DFT results

According to r2SCAN+rVV10, Pr7C3I10 (P-1) has an average Bader charge of Pr of 1.62 e, an average Bader charge of C of -1.41 e and an average Bader charge of I of -0.71 e. According to r2SCAN+rVV10, TaNi2Te2S (No. 11) has a modulus of rigidity of 23.2 GPa, an elastic modulus of 58.3 GPa, a Poisson's coefficient ν of 0.26, a density of 7.66 g/cm^3, a bulk modulus of 31.3 GPa and a universal elastic anisotropy index of 5.3. At the r2SCAN shifted to the HSE06 gap with spin–orbit coupling level, intermetallic SrCaMgBi2 (No. 36) shows a refractive index for 589 nm light polarised parallel to the a-axis of 4.22, a refractive index at 589 nm for light polarized along b of 4.01 and a c-axis refractive index at 589 nm of 4.30. At the DFT (r2SCAN) level, intermetallic BaAgAu2In (No. 119) shows an average Bader charge of Ba of 1.35 e, an average Bader charge of Ag of -0.10 e, an average Bader charge of Au of -0.85 e and an average Bader charge of In of 0.45 e. According to r2SCAN+U, Zn2Cr2O7 (Cm) has an electron DOS effective mass of 3.3 m0, an effective DOS Nc (T = 300 K) of 1.5e+20 per cm³, a separation between the lowest conduction band and the next one of the same spin of 0.05 eV, an energy offset to the CBM of the other spin channel of 0.19 eV, an effective mass (holes) of 2.5 m0 and a density of states effective mass of holes of 2.0 m0. At the DFT (r2SCAN) level, Ti4Ta2C3Sb3 (No. 15) shows a DOS at EF of 0.50 per eV per atom. At the DFT (r2SCAN) level, the yttrium palladium gold germanide Y2PdAu3Ge4 (No. 115) shows an imaginary dielectric function ε2 (interband only) at 0.5 eV of 58, an imaginary dielectric function ε2 (interband only) at 0.75 eV of 40, an imaginary dielectric function ε2 (interband only) at 1 eV of 23, an imaginary dielectric function ε2 (interband only) at 1.25 eV of 29, an imaginary dielectric function ε2 (interband only) at 1.5 eV of 29 and an imaginary dielectric function ε2 (interband only) at 2 eV of 19. At the DFT (r2SCAN) level, intermetallic WRh5Ir4 (No. 1) shows an imaginary dielectric function ε2 (interband only) at 3 eV of 21 and an imaginary dielectric function ε2 (interband only) at 5 eV of 6.7. According to r2SCAN+U, KMn8O16 (P-1) has a Mn 3d partial density of states at the Fermi level per eV per Mn atom of 0.35 and an O 2p partial density of states at the Fermi level per eV per O atom of 0.10. According to r2SCAN+U, the barium calcium cobalt oxide Ba3CaCo2O8 (No. 164) has a compression modulus of 80 GPa. According to DFT (r2SCAN), W2OsB2 (Pnnm) has a plasma frequency of 3.64 eV, a Fermi-surface rms average of vF of 3.38 ×10⁵ m/s, a figure of merit ρ0λ of 14.3 ×10⁻¹⁶ Ω m², an ωp,min of 3.08 eV, a maximum Drude plasma frequency of 4.18 eV and a resistivity scaling figure of merit ρλ for the best axis of 10.6 ×10⁻¹⁶ Ω m². At the r2SCAN+rVV10 level, La5Al2Te2 (Cmce) shows a modulus of rigidity of 22.5 GPa, an elastic modulus of 58.7 GPa, a Poisson's coefficient ν of 0.31, a density of 5.79 g/cm^3, a bulk modulus of 50.3 GPa and a universal elastic anisotropy index of 0.43.